First-principles data

NiAs-type aluminum phosphide, neutral H_{i} center, 48-site supercell by DFT-r2SCAN → DOS near EF (about ±0.4 eV) 0.086 states/eV per atom
cubic CaMgGa2 (Fm-3m) by PET-OMAD-S (machine-learned potential) → lowest zone-center optical phonon frequency (negative if imaginary) 99.91 cm-1
(0 0 1)-oriented triclinic Mo2RuTe4 surface (P-1), slab thickness = 14.1 Å by HSEsol → calculated Eg (direct) 0.645 eV
TaMoN (P4/nmm), Ni substituting for Mo, 1 in 8 by DFT (LDA) → DOS near EF (about ±0.4 eV) 0.434 states/eV per atom
Ir8Pt (I4/mmm), (101) surface, 10.4 Å film by DFT-HSE06 → WF 5.21 eV
(1 0 0)-oriented monoclinic Fe2Co3Ni2 surface (C2/m), slab thickness = 3.8 Å by TM → magnetic moment per atom 1.83 μ_B/atom
SrHOBr (C2/m), (010) surface, 8.5 Å film by DFT-r2SCAN → calculated band gap Eg 4.71 eV
Ta6W5Co (Immm) by PET-OMat-S (machine-learned potential) → bulk elastic modulus 231 GPa
(0 0 1)-oriented orthorhombic UMoC2 surface (Pnma), slab thickness = 16.5 Å by DFT-PBEsol → γ_surf 3.32 J/m^2
NbW2Mo8 (C2/m), (100) surface, 11.2 Å film by vdW-DF2 → WF 4.45 eV
monoclinic CaMg2Cu2 (C2/m) by DFT-HSE06 → DOS near EF (about ±0.2 eV) 0.359 states/eV per atom
Ta3MoSi2 (Fmm2) by rev-vdW-DF2 → DOS near EF (about ±0.2 eV) 0.790 states/eV per atom